Computed values

With transition-state theory on rev-vdW-DF2//r2SCAN+rVV10, we obtain for the reaction Hf(NMe2)4 → C8H23HfN4* + H* (by C-H scission; Hf(NMe2)4 = tetrakis(dimethylamido)hafnium) at a full inhibitor layer of 2,2,6,6-tetramethyl-3,5-heptanedione (enol) (bound by Hthd → C11H19O2* + ½ H2; 1.9 per nm²) on Ru (0001), bare (cell footprint 1.57 nm², gas pressure set to 10 Pa) (remark: not checked against measurements; a product has no bond to the surface, and might desorb; assumes that the H is carried off; with estimated vibrations) a log10 of the net rate per site in s⁻¹, ignoring competing reactions (150 °C) of -17.1, a log10 of the net rate per site in s⁻¹, ignoring competing reactions (250 °C) of -15.1 and a log10 of the net rate per site in s⁻¹, ignoring competing reactions (350 °C) of -13.7. With r2SCAN+rVV10, we obtain for the Al(111)/wz-Al0.67Sc0.33N(0001)/Al(111) heterostructure under short-circuit conditions (8 cation planes thick, ordered alloy with zigzag chains of the rarer cation, fcc Al strained to fit the film, abrupt single-domain model, with 1/3 H added for each outermost cation at its top interface) (remark: not checked against measurements; an electrode reconstructed; such voltages were far off in lab checks, mostly with the wrong sign) a built-in voltage (top electron barrier minus bottom, at zero displacement field) of -0.05 V. Calculations on a Ga atom (bonded to 4 O; 2.96 Å from the defect) at interstitial H (charge -1; as H on metal; nearest metals Zn at 1.6 Å, In at 1.9 Å, Zn at 2.6 Å, Ga at 3.0 Å and In at 3.3 Å) in InGaZnO4 in the amorphous state with LAK on r2SCAN geometries (remark: such values missed their lab check; a learned potential made the glass; usually not the lowest form at this charge) yield a quadrupole coupling C_Q of ⁷¹Ga of 15.5 MHz. With r2SCAN+rVV10, we obtain for EtNH2 adsorbed on bare α-Al2O3(0001) (associative (non-dissociative) adsorption at 0.73 nm⁻²) a shortest bond from adsorbate N to surface Al of 1.97 Å and a largest change in C-N bond length on adsorption of 0.031 Å. Calculations on the reaction O-MoOCl3* + H2S → O-MoOCl2(SH)* + HCl (co-reactant's ligand exchange; following O-H* + MoOCl4 → O-MoOCl3* + HCl; the grafted Mo is bonded to one O of the surface) on α-cristobalite SiO2(101) surface with a single-silanol density of 4.9 nm⁻² (A = 1.63 nm² per surface cell) with HSE06-D3(BJ)//r2SCAN+rVV10 (remark: r2SCAN+rVV10 missed its lab check on barriers) yield an activation barrier (from the adsorbed state) of 0.57 eV, a transition-state energy (relative to the separated reactants) of 0.08 eV, a reverse barrier (from the adsorbed products) of 0.19 eV and an overall barrier (largest rise from any state to a later one, desorption included) of 0.66 eV. With ωB97M-V//ωB97X-D3(BJ), we obtain for the unimolecular decomposition of ZrBr4(g) to ZrBr3(g) and Br(g) (remark: not checked against measurements) a bond dissociation energy at 0 K of 4.06 eV. Calculations on an O atom (bonded to 2 Ga and 1 Zn; 3.87 Å from the defect) at interstitial H (charge -1; as a hydroxyl; nearest metals In at 2.6 Å, Ga at 2.6 Å, In at 2.6 Å, Ga at 2.9 Å and Ga at 3.3 Å) in amorphous multicomponent oxide with In, Ga and Zn cations in a mole ratio of 1:2:1 with HSE06 on r2SCAN geometries (remark: such values missed their lab check; a learned potential made the glass; metals trap two of the electrons, and in HSE06 such forms are almost never as stable as charge +1; includes a lasting rearrangement of the glass; the sign means little, as η is near 1) yield a quadrupole coupling C_Q of ¹⁷O of 3.94 MHz. With HSE06, we obtain for a substitutional Y atom in silicon-I (charge 0, spin 1/2, about C1 symmetry, nucleus: Si with 3 Si at 2.32 to 2.35 Å and 1 Y at 2.80 Å, part of the defect and with the most spin) (remark: sensitive to the k-mesh; rough, as it's sensitive to the k-mesh; the isotropic part lacks core polarization) a principal ²⁹Si hyperfine value (smallest in size) of -263 MHz, a principal ²⁹Si hyperfine value (middle in size) of -263 MHz and a principal ²⁹Si hyperfine value (largest in size) of -387 MHz.